Within HSE06 hybrid DFT, BaLaAlO4 in P212121 is found to have a theoretical minimum vertical gap between the valence and conduction bands of 6.07 eV.